Q: What does the RPA on formation and cohesion (on r2SCAN's orbitals) give for RhFeS$_{4}$ in P2$_{1}$/c?
A: The RPA cohesive energy is 3.95 eV per atom and the RPA-calculated E$_{form}$ is -0.48 eV per atom.

Q: What does r2SCAN+U+rVV10, harmonic give for V$_{3}$GaO$_{9}$ in C2/c?
A: The lowest ω$_{opt}$(Γ) (r2SCAN+U, < 0 if imaginary) is 27 cm⁻¹, the r2SCAN+U maximum zone-center phonon frequency without the nonanalytic correction is 1043 cm⁻¹, the lowest vibrational frequency among modes that double the unit cell (r2SCAN with Hubbard U, negative for an unstable mode) is -16 cm⁻¹, the imaginary soft-mode frequency from r2SCAN with a Hubbard U correction (most negative value, 0 if none) is -31 cm⁻¹ and the maximum phonon frequency (r2SCAN+U) is 1056 cm⁻¹.

Task: estimate the r²SCAN result for the (130) face of orthorhombic cordierite Al$_{4}$Mg$_{2}$Si$_{5}$O$_{18}$ (remark: perhaps lowered by a distortion).
Answer: surface energy γ 1.40 J/m²

Task: estimate the AMSET (on r2SCAN's bands) result for orthorhombic GaLaO$_{3}$.
Answer: μ$_{e}$ in the photovoltaic cell 75.8 cm2/V·s and μ$_{h}$ in the photovoltaic cell 7.1 cm2/V·s